N3NbTi2 (space group I4/mmm, tetragonal), (001) plane strained biaxially by +2.25% by r2SCAN meta-GGA -> average DOS within approximately ±0.2 eV of the Fermi level 0.456 states/eV per atom, energy difference ΔE with respect to the unstrained lattice 19.90 meV per atom, avg. in-plane stress (+ = tension) 13.81 GPa
B3N4Sb (space group P-6m2, hexagonal), at the lattice parameters of AlB3N4 by GFN1-xTB (tight binding) (remark: doubtful: it relaxed to a cell whose proportions differ from the given one's by over 8%) -> average DOS within approximately ±0.2 eV of the Fermi level 0.128 states/eV per atom
SnSi2CGe2 (space group P3m1) by optB86b-vdW -> average DOS within approximately ±0.2 eV of the Fermi level 0.286 states/eV per atom
Co2Ge2Sm (space group I4/mmm, tetragonal), (001) plane strained biaxially by -0.8% by DFT (PBEsol) -> average DOS within approximately ±0.2 eV of the Fermi level 1.975 states/eV per atom, near-EF spin polarization 74.17 %, maximum local spin moment 5.373 Bohr magnetons, energy difference ΔE with respect to the unstrained lattice 1.368 meV per atom, avg. in-plane stress (+ = tension) -1.657 GPa
TiVP2S6, sheet, +1.6% biaxial strain in its plane by DFT (PBE) (remark: doubtful) -> average DOS within approximately ±0.2 eV of the Fermi level 0.259 states/eV per atom, near-EF spin polarization -99.57 %, maximum local spin moment 1.834 Bohr magnetons
beta′-AgMg by DFT (PBEsol) -> average DOS within approximately ±0.2 eV of the Fermi level 0.286 states/eV per atom, ⟨vF⟩ 12.87 10⁵ m/s
IrMoO5 (space group Amm2), -1.6% biaxial strain in the (001) plane by DFT (PBE) (remark: doubtful) -> average DOS within approximately ±0.2 eV of the Fermi level 0.250 states/eV per atom
CuSe (space group P6_3mc, hexagonal) by PBE+D3(BJ) -> average DOS within approximately ±0.2 eV of the Fermi level 0.726 states/eV per atom, ⟨vF⟩ 4.898 10⁵ m/s, relative energy vs. the P63/mmc polymorph 19.75 meV per atom
N5Nb3TaV (space group Cm, monoclinic), (001) plane strained biaxially by -1.2% by DFT (PBE) -> average DOS within approximately ±0.2 eV of the Fermi level 0.133 states/eV per atom
CdMnSb2 (space group P4/nmm) by AM05 (remark: doubtful) -> average DOS within approximately ±0.2 eV of the Fermi level 0.495 states/eV per atom
NaTl-type LiZn (space group Fd-3m) by DFT-LDA -> average DOS within approximately ±0.2 eV of the Fermi level 0.286 states/eV per atom, ⟨vF⟩ 10.60 10⁵ m/s
Ti3MoSi3Ge (space group Pm), -3% uniaxial strain along [100], other dimensions held by DFT-LDA -> average DOS within approximately ±0.2 eV of the Fermi level 0.577 states/eV per atom